Computed values

InGaZnO₄ with an amorphous structure, Zn atom (bonded to 5 O; 2.98 Å from the defect) at an O vacancy holding two H (charge +2; as one H on metal and a hydroxyl; the missing O was bonded to 3 In and 1 Ga; nearest metals In at 2.1 Å, In at 2.2 Å, Ga at 2.3 Å, In at 2.4 Å and Ga at 3.4 Å)
functional: HSE06 on r2SCAN geometries
remark: such values missed their lab check; a learned potential made the glass
⁶⁷Zn quadrupolar coupling constant C_Q: -12.2 MHz